Computed values

r2SCAN meta-GGA gives amorphous Zr32Cu31Ta19P18 (remark: a learned potential made the glass; this method failed its lab check) a combined electronic and vibrational thermal conductivity at 600 K of 7.92 W/(m K).